Simulation summary

DFT (r2SCAN) run on α-GeTe (R3m) finished: lowest zone-center optical phonon frequency (negative if imaginary) = 107.6 cm^-1, mean phonon thermal conductivity κph at a temperature of 300 K = 3.395 W/(m K), lattice contribution to the thermal conductivity normal to the c axis at 300 K = 4.183 W/(m K), κL along the c axis at 300 K = 1.820 W/(m K), lattice thermal conductivity (κxx + κyy + κzz)/3 at 300 K with one isotope per element = 3.495 W/(m K); vs measured: thermal conductivity 3 W/(m K) (300 K, lattice part), thermal conductivity 3.37 W/(m K) (rhombohedral, polycrystal, 7.8e+20 carriers per cm³, 298 K, lattice part)
hybrid DFT (HSE06) run on HfScZnGa (F-43m) finished: lowest zone-center optical phonon frequency (negative if imaginary) = 147.1 cm^-1
MACE-MPA-0 (machine-learned potential) run on YPd (Cmcm), on the lattice of YNi finished: lowest zone-center optical phonon frequency (negative if imaginary) = 92.58 cm^-1
SevenNet-0 (machine-learned potential) run on Hf10PbSi (C2/m), on the lattice of Ti10PbSi (remark: doubtful: it relaxed to a cell whose proportions differ from the given one's by over 8%) finished: lowest zone-center optical phonon frequency (negative if imaginary) = 42.75 cm^-1
DFT (PBEsol) run on TiPtPd2 (Cmcm) finished: lowest zone-center optical phonon frequency (negative if imaginary) = 74.62 cm^-1, λe-ph = 0.211, electron mean free path (EMFP) at 300 K = 30.08 nm
LC-ωPBE run on RbK2ReO4 (I-4) finished: lowest zone-center optical phonon frequency (negative if imaginary) = 74.08 cm^-1
MACE-MPA-0 (machine-learned potential) run on Rb3AlGa2O6 (C2/m) finished: lowest zone-center optical phonon frequency (negative if imaginary) = 69.20 cm^-1
MACE-MPA-0 (machine-learned potential) run on Nb3C2 (P4/mbm) finished: lowest zone-center optical phonon frequency (negative if imaginary) = 116.5 cm^-1
DFT (PBEsol) run on BaCa2O3 (Immm) finished: lowest zone-center optical phonon frequency (negative if imaginary) = -145.1 cm^-1, relative permittivity εr (electronic contribution, averaged over directions) = 4.026, directionally averaged long-wavelength refractive index = 2.006
DFT (r2SCAN) run on Cd2BeSeTe2 (Imm2) finished: lowest zone-center optical phonon frequency (negative if imaginary) = 33.62 cm^-1, mean phonon thermal conductivity κph at a temperature of 300 K = 3.195 W/(m K), lattice thermal conductivity (κxx + κyy + κzz)/3 at 300 K with one isotope per element = 3.243 W/(m K)
PET-OMAD-S (machine-learned potential) run on ordered Hg0.2Mg0.8S0.2Se0.8 (R3m) finished: lowest zone-center optical phonon frequency (negative if imaginary) = 18.44 cm^-1
PET-OMat-S (machine-learned potential) run on KMnF2Cl2 (P4/mmm) finished: lowest zone-center optical phonon frequency (negative if imaginary) = 92.17 cm^-1